Computed values

We ran r2SCAN on rhombohedral ordered CdS₀.₆Se₀.₄ (R3m) (remark: doubtful) and found that its κL,c(300 K) is 5.305 W/mK.

When tetragonal CuY₃N₂S₂ (P4̄m2) is calculated with optB88-vdW (remark: doubtful: it includes the strain energy of another functional's geometry), the E_f is -1.5 eV per atom.